Simulation summary

m-hafnium oxide, defect pair of a Ca-on-Hf substitution and the O vacancy, charge -2, on the O site with 3 Hf at 2.04 to 2.14 Å, atom: O with 2 Hf at 1.96 to 2.05 Å and 1 Ca at 2.20 Å, 2.2 Å from the defect / DFT (r2SCAN) (remark: the vacancy's electrons may be shared out unevenly) / ground-state Bader charge of O: -1.29 e / Bader charge difference Δq of O (defective minus pristine crystal): 0.00 e
ordered In0.5Al0.5P [P-4m2, No. 115], Ag-on-Al substitution, using elemental reference phases for the atomic chemical potentials / r2SCAN with HSE06 band edges + a polaron self-interaction correction (remark: not checked against measurements) / defect formation energy at mid-gap: 2.92 eV / stable charge state q at midgap EF: -1 e